At the PBEsol+DMFT level, half-Heusler TiPtGe in F-43m (+0.75% uniaxial strain along [110]) shows a calculated band gap of 0.82 eV.
According to r²SCAN+rVV10, Ir2Ru4Ti3Hf3 in P4/mmm has a calculated band gap of 0.00 eV.